Within harmonic transition-state theory on r2SCAN+rVV10//rev-vdW-DF2, the CH₃CN + O → CH₂CN + OH reaction with all species adsorbed on Cu(111) (remark: the same calculation in rev-vdW-DF2 missed its lab check on barriers; a lower minimum lies just before the saddle) is found to have a log10 of the forward rate constant in s⁻¹ (200 °C, per site at unit coverages) of 10.6, a log10 of the forward rate constant in s⁻¹ (300 °C, per site at unit coverages) of 10.7 and a log10 of the forward rate constant in s⁻¹ (400 °C, per site at unit coverages) of 10.9.

Within harmonic transition-state theory on rev-vdW-DF2, the reaction CH₂NH* → CH₂* + NH* on Si-terminated MnP-type RhSi(011) (axes b < a < c) (remark: this method missed its lab check on barriers) is found to have a log10 of the forward rate constant in s⁻¹ (200 °C) of -1.9, a log10 of the forward rate constant in s⁻¹ (300 °C) of 0.9, a log10 of the forward rate constant in s⁻¹ (400 °C) of 2.8, a log10 of the backward rate constant in s⁻¹ (300 °C, per site at unit coverages) of 5.5 and a log10 of the reaction probability per collision from the gas (300 °C) of -4.5.